Simulation summary

Within rev-vdW-DF2, MoI4F2 (space group I4/mmm) is found to have an enthalpy of formation of -0.9 eV atom⁻¹.
Within r2SCAN+rVV10, nepheline (NaAlSiO4) (remark: without LO-TO splitting) is found to have an ω_max(Γ) of 1186 cm⁻¹.
CsAc2CuSeS3 (space group Cmcm) was studied in HSE06, where its theoretical VBM–CBM gap equals 2.1 eV.
Zr2Nb3Se (space group P4/nmm) was studied in PBEsol, where its Allen–Dynes logarithmic average frequency equals 12.8 meV, its λL (clean limit) equals 63 nm, its clean-limit coherence length equals 24 nm, its superconducting gap variation over the Fermi surface equals 42 % and its electron–phonon coupling constant times mean square phonon energy equals 244 meV².
In3TaTe4 (space group I-43m) was studied in rev-vdW-DF2, where its atomic volume equals 35 Å^3/atom.
Within r2SCAN+rVV10, K2Ti2Sn2O7 (space group P-3m1) is found to have an atomic volume of 18 Å^3/atom.
CaBiO3 (space group R3) was studied in r2SCAN+rVV10, where its enthalpy of formation equals -2.1 eV atom⁻¹.
Within r2SCAN+rVV10, K2AgBiCl6 (space group R3) is found to have a theoretical density of 3.51 g/cc, an E_compound − E_competing phases of 39 meV/atom and a cohesive energy (E_coh) of 3.11 eV atom⁻¹.